Crystal & System & Functional & Remark & Initial-state In 1s core-level binding energy shift relative to the In average in the defect-free film [eV] & Defect-induced initial-state shift in the In 1s binding energy of the same atom [eV] \\
\hline
amorphous phase of InGaZnO₄ (270 K/ps quench) & In atom (bonded to 5 O; 3.04 Å from the defect) at an O vacancy (charge 0; the missing O was bonded to 2 In and 1 Ga; nearest metals Ga at 1.7 Å, In at 2.0 Å, In at 2.5 Å, Zn at 2.9 Å and In at 3.0 Å) & r2SCAN & not checked against measurements; a learned potential made the glass; with the core hole its sign may differ & 0.19 & 0.13 \\